DFT results

Crystal	Case	Method	Remark	¹³⁹La isotropic hyperfine coupling constant [MHz]	Anisotropic HF constant b of ¹³⁹La (defined by A∥ = a + 2b) [MHz]
hexagonal La2O3	point defect Fe(La), charge +2, spin 7/2, about Cs symmetry, nucleus: La with 8 O at 2.35 to 2.85 Å, 4.2 Å from the atom with the most spin	r²SCAN on HSE06 geometries	hardly checked against measurements for such a metal; the isotropic part lacks core polarization	-3.51	-0.10